Simulation summary

Au2CuGe3 in P-3m1 / PBE / density of states within about 0.4 eV of the Fermi level: 0.363 states/eV per atom
ordered Nb₀.₂₅Ta₀.₇₅O₂ in Immm / PBE / density of states within about 0.4 eV of the Fermi level: 0.410 states/eV per atom
Nb3VO8 in Cmmm, -1% uniaxial strain along [010] / PBEsol (remark: not the ground state) / density of states within about 0.4 eV of the Fermi level: 0.483 states/eV per atom / spin polarisation near the Fermi level: 27.41 % / energy relative to the unstrained cell: 1.185 meV/atom / uniaxial stress, positive in tension: -3.578 GPa
LiAuSb in P4/nmm / LDA / density of states within about 0.4 eV of the Fermi level: 0.478 states/eV per atom
Ti₂Ge in Fd3̄m / LAK / density of states within about 0.4 eV of the Fermi level: 0.771 states/eV per atom
Ga3B3N5As in P3m1, -2.4% biaxial strain in the (0001) plane / PBE+D3(BJ) (remark: doubtful) / density of states within about 0.4 eV of the Fermi level: 0.116 states/eV per atom
ordered TiGe₀.₂₅Si₁.₇₅ in C2 / r²SCAN (remark: doubtful: the average over energy may be far from the value at the Fermi level itself, and can even change the other way) / density of states within about 0.4 eV of the Fermi level: 0.338 states/eV per atom
Si6C5Ge in Cm, +0.8% uniaxial strain along [001] / PBEsol / density of states within about 0.4 eV of the Fermi level: 0.086 states/eV per atom / energy relative to the unstrained cell: 0.642 meV/atom / uniaxial stress, positive in tension: 2.199 GPa
ordered TaWS₂.₅Se₁.₅ in Cm, +4.5% (100) biaxial strain, out-of-plane dimension fixed / PBE+D3(BJ) / density of states within about 0.4 eV of the Fermi level: 0.392 states/eV per atom / energy relative to the unstrained cell: 55.22 meV/atom / mean in-plane stress, positive in tension: 9.701 GPa
MnSe₂ (manganese diselenide) in Pnma, in the MnS₂ lattice / LDA / density of states within about 0.4 eV of the Fermi level: 0.706 states/eV per atom / largest spin moment on one atom: 1.314 μB; vs experiment: unstrained MnSe2 (pyrite, Pa-3): ordered moment 5 μB (for Mn)
Lu₂ScTl₉ in P3̄m1 / SCAN / density of states within about 0.4 eV of the Fermi level: 0.473 states/eV per atom
V₂CN in P3̄m1, ferromagnetic configuration / PBE / density of states within about 0.4 eV of the Fermi level: 0.672 states/eV per atom / spin polarisation near the Fermi level: -6.09 % / largest spin moment on one atom: 0.405 μB
VSn₃S₇Se in P3m1, (0001) biaxial strain, ε = -1% / LDA / density of states within about 0.4 eV of the Fermi level: 0.294 states/eV per atom / spin polarisation near the Fermi level: 66.54 % / largest spin moment on one atom: 1.431 μB
AlWN2 in P-6m2, on the lattice of VWN2 / r²SCAN / density of states within about 0.4 eV of the Fermi level: 0.337 states/eV per atom
In2AlN2As in Pm / PBE / density of states within about 0.4 eV of the Fermi level: 0.113 states/eV per atom
ordered Hf₀.₈Zr₀.₂Se₁.₈Te₀.₂ in P3m1 / vdW-DF-cx / density of states within about 0.4 eV of the Fermi level: 0.128 states/eV per atom
Zr₅CrN₆ in Pmmm / revPBE / density of states within about 0.4 eV of the Fermi level: 0.323 states/eV per atom / spin polarisation near the Fermi level: 7.35 % / largest spin moment on one atom: 2.584 μB
Hf₂ZrNbO₈ in P4̄m2 / PBE (remark: doubtful: the average over energy may be far from the value at the Fermi level itself, and can even change the other way) / density of states within about 0.4 eV of the Fermi level: 0.261 states/eV per atom
TiMoCo4 in R-3m / WC / density of states within about 0.4 eV of the Fermi level: 1.582 states/eV per atom / spin polarisation near the Fermi level: -18.50 % / largest spin moment on one atom: 0.689 μB
T2-V₅B₂Si, +3% axial strain in the [110] direction / r²SCAN / density of states within about 0.4 eV of the Fermi level: 0.444 states/eV per atom / energy relative to the unstrained cell: 12.51 meV/atom / uniaxial stress, positive in tension: 11.83 GPa
Cr₂MnAs₃ in P3̄m1 / SCAN / density of states within about 0.4 eV of the Fermi level: 0.448 states/eV per atom / spin polarisation near the Fermi level: 26.03 % / largest spin moment on one atom: 3.337 μB
NaMnVF6 in P42nm, +1% biaxial strain in the (001) plane, other dimensions held / r²SCAN (remark: doubtful: the run may have ended in a false, metastable or unconverged electronic or spin state) / density of states within about 0.4 eV of the Fermi level: 0.359 states/eV per atom / spin polarisation near the Fermi level: 100 %
WPdSi in Pnma, (001) biaxial strain, ε = +1% / PBE / density of states within about 0.4 eV of the Fermi level: 0.513 states/eV per atom / energy relative to the unstrained cell: 2.373 meV/atom / mean in-plane stress, positive in tension: 2.571 GPa
Y₃Sc₂InAs₆ in P3m1 / r²SCAN / density of states within about 0.4 eV of the Fermi level: 0.135 states/eV per atom / shear modulus (Hill average): 47.47 GPa / Young's modulus (Hill average): 119.6 GPa / elastic constant C11: 150.3 GPa / elastic constant C12: 46.20 GPa / elastic constant C13: 52.93 GPa
InBN₂ in Cm / LDA / density of states within about 0.4 eV of the Fermi level: 0.231 states/eV per atom
NbSiCSn in P3m1 / LDA / density of states within about 0.4 eV of the Fermi level: 0.592 states/eV per atom
Au₂CuSn₃ in P3̄m1, -2% axial strain in the [11̄00] direction / PBEsol / density of states within about 0.4 eV of the Fermi level: 0.344 states/eV per atom / energy relative to the unstrained cell: 2.113 meV/atom / uniaxial stress, positive in tension: -1.514 GPa
HfZr₄NbN₆ in Cm, (001) biaxial strain, ε = -1.5% / PBEsol / density of states within about 0.4 eV of the Fermi level: 0.332 states/eV per atom / energy relative to the unstrained cell: 10.25 meV/atom / mean in-plane stress, positive in tension: -9.643 GPa
ordered CoGe₀.₁₂₅Si₀.₈₇₅ in Pm / PBE (remark: doubtful) / density of states within about 0.4 eV of the Fermi level: 0.506 states/eV per atom
Cu₆SeO₅ in Cm / rSCAN / density of states within about 0.4 eV of the Fermi level: 0.725 states/eV per atom
Li₄MnCo₃O₈ in R3̄m / LDA (remark: doubtful) / density of states within about 0.4 eV of the Fermi level: 0.313 states/eV per atom / spin polarisation near the Fermi level: -55.17 %
NbMo₂ReS₈ in P6̄m2 / PBE+D3(BJ) / density of states within about 0.4 eV of the Fermi level: 0.395 states/eV per atom / spin polarisation near the Fermi level: 9.05 % / largest spin moment on one atom: 0.360 μB